Calculated properties

Li<sub>5</sub>CuO<sub>4</sub> (C2/m), Ag<sub>Cu</sub>, substitution level 1/7 | PBE0 | calculated maximum bandgap in the neighbourhood of the Fermi energy: 3.519 eV | calculated energy separation between the highest filled and lowest empty states: 3.519 eV
LiScC<sub>2</sub>O<sub>6</sub> (R-3), Ge<sub>C</sub>, substitution level 1/8 | PBEsol | calculated maximum bandgap in the neighbourhood of the Fermi energy: 3.221 eV | calculated energy separation between the highest filled and lowest empty states: 3.221 eV